Calculated properties

[rev-vdW-DF2] Ru(10-11) with adsorbed H2O: shortest O–Ru bond length between adsorbate and surface = 2.28 Å, intra-adsorbate O–H bond length = 0.98 Å